{"compound": "cubic InAl₃P₄", "space_group": "P-43m", "system": "sulfur-on-phosphorus substitution (S(P)), ordered alloy, at the chemical-potential limit that minimizes the defect formation energy, μ_S = -1.44 eV and μ_P = -0.55 eV referenced to the elements", "method": "r²SCAN with HSE06 band edges + a hydrogenic model with r²SCAN's band mass", "remark": "not checked against measurements", "defect formation energy ΔHD,q (q = 0, EF = EV) [eV]": 1.42}